First-principles data

According to DD-r²SCANH with spin-orbit coupling, Ag3Mg2TaO6 [P6322] has an excess of the smallest direct bandgap over the fundamental bandgap at the DD-r2SCANH level of 0.07 eV. According to DD-r²SCANH with spin-orbit coupling, hexagonal CaO9P3Tl [P-6c2, #188] has an excess of the smallest direct bandgap over the fundamental bandgap at the DD-r2SCANH level of 0.22 eV.